Simulation summary

Q: What does PBEsol give for PbMgSeTe in R3m, No. 160?
A: The calculated minimum direct energy gap is 0.889 eV.

Q: What does HSE06 give for ZnZrO3 (zinc zirconate) in R-3, No. 148?
A: The calculated minimum direct energy gap is 5.698 eV.